DFT results

At the r²SCAN level, YIrO5 (yttrium iridium oxide) [C2/c, #15] shows a 4d-projected local density of states at the Fermi level per eV per yttrium atom of 0.18, a 5d-projected local density of states at the Fermi level per eV per iridium atom of 1.08 and a 2p-projected local density of states at the Fermi level per eV per oxygen atom of 0.34.

At the r2SCAN+rVV10 level, K9O2Br3F [P-3m1, #164] shows a 2p-projected local density of states at the Fermi level per eV per oxygen atom of 0.025, a 4p-projected local density of states at the Fermi level per eV per bromine atom of 0.024 and a 2p-projected local density of states at the Fermi level per eV per fluorine atom of 0.007.

At the r2SCAN+rVV10 level, Sr2La4As3O2 [I4/mmm, #139] shows a 4d-projected local density of states at the Fermi level per eV per strontium atom of 0.040, a 5d-projected local density of states at the Fermi level per eV per lanthanum atom of 0.45, a 4f-projected local density of states at the Fermi level per eV per lanthanum atom of 0.054, a 4s-projected local density of states at the Fermi level per eV per arsenic atom of 0.001, a 4p-projected local density of states at the Fermi level per eV per arsenic atom of 0.022 and a 2p-projected local density of states at the Fermi level per eV per oxygen atom of 0.010.

At the r²SCAN level, Hf2Co2Cu [Immm] shows a 5d-projected local density of states at the Fermi level per eV per hafnium atom of 0.85, a 3d-projected local density of states at the Fermi level per eV per cobalt atom of 0.41 and a 3d-projected local density of states at the Fermi level per eV per copper atom of 0.13.

According to r²SCAN, Mg2ZrIn5 intermetallic [I4/mmm, #139] has a 4d-projected local density of states at the Fermi level per eV per zirconium atom of 1.03, a 5s-projected local density of states at the Fermi level per eV per indium atom of 0.10 and a 5p-projected local density of states at the Fermi level per eV per indium atom of 0.30.

According to r²SCAN, LiNiUSe3 (lithium nickel uranium selenide) [P21/m, #11] has a 3d-projected local density of states at the Fermi level per eV per nickel atom of 1.23, a 6d-projected local density of states at the Fermi level per eV per uranium atom of 0.076, a 5f-projected local density of states at the Fermi level per eV per uranium atom of 0.62 and a 4p-projected local density of states at the Fermi level per eV per selenium atom of 0.16.

According to r2SCAN+rVV10, SnSb3 (tin antimonide) [Pmm2, #25] has a 5s-projected local density of states at the Fermi level per eV per tin atom of 0.16, a 5p-projected local density of states at the Fermi level per eV per tin atom of 0.38, a 5s-projected local density of states at the Fermi level per eV per antimony atom of 0.044 and a 5p-projected local density of states at the Fermi level per eV per antimony atom of 0.34.

At the r²SCAN level, PrCuSi (praseodymium copper silicide) [P63/mmc, #194] shows a 5d-projected local density of states at the Fermi level per eV per praseodymium atom of 0.84, a 3d-projected local density of states at the Fermi level per eV per copper atom of 0.083 and a 3p-projected local density of states at the Fermi level per eV per silicon atom of 0.22.

According to r²SCAN, HfAu intermetallic [P4/nmm, #129] has a 5d-projected local density of states at the Fermi level per eV per hafnium atom of 0.57 and a 5d-projected local density of states at the Fermi level per eV per gold atom of 0.043.

According to r²SCAN, LaCeSi (lanthanum cerium silicide) [I4/mmm, #139] has a 5d-projected local density of states at the Fermi level per eV per lanthanum atom of 0.56, a 4f-projected local density of states at the Fermi level per eV per lanthanum atom of 0.070, a 5d-projected local density of states at the Fermi level per eV per cerium atom of 0.82, a 4f-projected local density of states at the Fermi level per eV per cerium atom of 1.58 and a 3p-projected local density of states at the Fermi level per eV per silicon atom of 0.18.

According to r²SCAN, NbRh5In4 intermetallic [P4/mmm, #123] has a 4d-projected local density of states at the Fermi level per eV per niobium atom of 1.80, a 4d-projected local density of states at the Fermi level per eV per rhodium atom of 0.54, a 5s-projected local density of states at the Fermi level per eV per indium atom of 0.025 and a 5p-projected local density of states at the Fermi level per eV per indium atom of 0.15.

According to r²SCAN, La2PdGa4Al3 intermetallic [P-4m2, #115] has a 5d-projected local density of states at the Fermi level per eV per lanthanum atom of 0.49, a 4f-projected local density of states at the Fermi level per eV per lanthanum atom of 0.10, a 4d-projected local density of states at the Fermi level per eV per palladium atom of 0.23, a 4s-projected local density of states at the Fermi level per eV per gallium atom of 0.051, a 4p-projected local density of states at the Fermi level per eV per gallium atom of 0.27 and a 3p-projected local density of states at the Fermi level per eV per aluminum atom of 0.16.

At the r²SCAN level, V3Ir2Ga3 intermetallic [P-62m, #189] shows a 3d-projected local density of states at the Fermi level per eV per vanadium atom of 1.07, a 5d-projected local density of states at the Fermi level per eV per iridium atom of 0.38, a 4s-projected local density of states at the Fermi level per eV per gallium atom of 0.017 and a 4p-projected local density of states at the Fermi level per eV per gallium atom of 0.16.

At the r²SCAN level, Mg3ZrAu4 intermetallic [P4/mmm, #123] shows a 4d-projected local density of states at the Fermi level per eV per zirconium atom of 1.04 and a 5d-projected local density of states at the Fermi level per eV per gold atom of 0.067.

At the r²SCAN level, Sr3Mg2Al9 [Immm] shows a 4d-projected local density of states at the Fermi level per eV per strontium atom of 0.46 and a 3p-projected local density of states at the Fermi level per eV per aluminum atom of 0.29.

At the r²SCAN level, Cu3AmS3 (copper americium sulfide) [P-31m, #162] shows a 3d-projected local density of states at the Fermi level per eV per copper atom of 0.21, a 6d-projected local density of states at the Fermi level per eV per americium atom of 0.086, a 5f-projected local density of states at the Fermi level per eV per americium atom of 1.90 and a 3p-projected local density of states at the Fermi level per eV per sulfur atom of 0.28.

According to r2SCAN+rVV10, Sr8As2N3 [C2/m, #12] has a 4d-projected local density of states at the Fermi level per eV per strontium atom of 0.076, a 4s-projected local density of states at the Fermi level per eV per arsenic atom of 0.010, a 4p-projected local density of states at the Fermi level per eV per arsenic atom of 0.11 and a 2p-projected local density of states at the Fermi level per eV per nitrogen atom of 0.023.

At the r²SCAN level, Ni2TiAl [Fm-3m] shows a 3d-projected local density of states at the Fermi level per eV per nickel atom of 0.78, a 3d-projected local density of states at the Fermi level per eV per titanium atom of 1.18 and a 3p-projected local density of states at the Fermi level per eV per aluminum atom of 0.36.

At the r²SCAN level, Zr3Ni12Al intermetallic [P4/mmm, #123] shows a 4d-projected local density of states at the Fermi level per eV per zirconium atom of 0.11, a 3d-projected local density of states at the Fermi level per eV per nickel atom of 0.32 and a 3p-projected local density of states at the Fermi level per eV per aluminum atom of 0.11.

According to r²SCAN, YCuAsO [P4/nmm, #129] has a 4d-projected local density of states at the Fermi level per eV per yttrium atom of 0.12, a 3d-projected local density of states at the Fermi level per eV per copper atom of 0.41, a 4s-projected local density of states at the Fermi level per eV per arsenic atom of 0.026, a 4p-projected local density of states at the Fermi level per eV per arsenic atom of 1.07 and a 2p-projected local density of states at the Fermi level per eV per oxygen atom of 0.061.

According to r²SCAN, Rh3Ga4 intermetallic [R-3m, #166] has a 4d-projected local density of states at the Fermi level per eV per rhodium atom of 0.58, a 4s-projected local density of states at the Fermi level per eV per gallium atom of 0.042 and a 4p-projected local density of states at the Fermi level per eV per gallium atom of 0.27.

At the r²SCAN level, Sc4Ti2Si3C3 [C2/c, #15] shows a 3d-projected local density of states at the Fermi level per eV per scandium atom of 0.75, a 3d-projected local density of states at the Fermi level per eV per titanium atom of 0.84, a 3p-projected local density of states at the Fermi level per eV per silicon atom of 0.32 and a 2p-projected local density of states at the Fermi level per eV per carbon atom of 0.059.

According to r²SCAN, Sc3Ru2 intermetallic [I4/mmm, #139] has a 3d-projected local density of states at the Fermi level per eV per scandium atom of 0.46 and a 4d-projected local density of states at the Fermi level per eV per ruthenium atom of 0.20.

According to r²SCAN, FeRh6Ir intermetallic [P4/mmm, #123] has a 3d-projected local density of states at the Fermi level per eV per iron atom of 0.40, a 4d-projected local density of states at the Fermi level per eV per rhodium atom of 0.78 and a 5d-projected local density of states at the Fermi level per eV per iridium atom of 1.02.

According to r²SCAN, Sr4HgTl3 intermetallic [I4/mmm, #139] has a 4d-projected local density of states at the Fermi level per eV per strontium atom of 0.42, a 5d-projected local density of states at the Fermi level per eV per mercury atom of 0.018, a 6s-projected local density of states at the Fermi level per eV per thallium atom of 0.045 and a 6p-projected local density of states at the Fermi level per eV per thallium atom of 0.79.

According to r²SCAN, ordered MgIn2.5Ga0.5 [Cmcm, #63] has a 5s-projected local density of states at the Fermi level per eV per indium atom of 0.15, a 5p-projected local density of states at the Fermi level per eV per indium atom of 0.34, a 4s-projected local density of states at the Fermi level per eV per gallium atom of 0.085 and a 4p-projected local density of states at the Fermi level per eV per gallium atom of 0.39.

According to r²SCAN, Ag2ZnGa3 intermetallic [Pmm2, #25] has a 4d-projected local density of states at the Fermi level per eV per silver atom of 0.059, a 3d-projected local density of states at the Fermi level per eV per zinc atom of 0.008, a 4s-projected local density of states at the Fermi level per eV per gallium atom of 0.10 and a 4p-projected local density of states at the Fermi level per eV per gallium atom of 0.33.

At the r²SCAN level, ScMn6Ge6 (scandium manganese germanide) [P6/mmm, #191] shows a 3d-projected local density of states at the Fermi level per eV per scandium atom of 0.29, a 3d-projected local density of states at the Fermi level per eV per manganese atom of 0.34, a 4s-projected local density of states at the Fermi level per eV per germanium atom of 0.007 and a 4p-projected local density of states at the Fermi level per eV per germanium atom of 0.088.

At the r²SCAN level, Pd5SnBi [P4/mmm] shows a 4d-projected local density of states at the Fermi level per eV per palladium atom of 0.20, a 5s-projected local density of states at the Fermi level per eV per tin atom of 0.052, a 5p-projected local density of states at the Fermi level per eV per tin atom of 0.40, a 6s-projected local density of states at the Fermi level per eV per bismuth atom of 0.090 and a 6p-projected local density of states at the Fermi level per eV per bismuth atom of 0.24.

According to r²SCAN, Sc3Cu2Ga9 intermetallic [Immm, #71] has a 3d-projected local density of states at the Fermi level per eV per scandium atom of 0.91, a 3d-projected local density of states at the Fermi level per eV per copper atom of 0.12, a 4s-projected local density of states at the Fermi level per eV per gallium atom of 0.061 and a 4p-projected local density of states at the Fermi level per eV per gallium atom of 0.17.

At the r²SCAN level, V2Ni9Zn intermetallic [P4/mmm, #123] shows a 3d-projected local density of states at the Fermi level per eV per vanadium atom of 0.57, a 3d-projected local density of states at the Fermi level per eV per nickel atom of 0.12 and a 3d-projected local density of states at the Fermi level per eV per zinc atom of 0.001.

According to r²SCAN, La2Rh4GaSn3 [P-4m2] has a 5p-projected local density of states at the Fermi level per eV per tin atom of 0.47.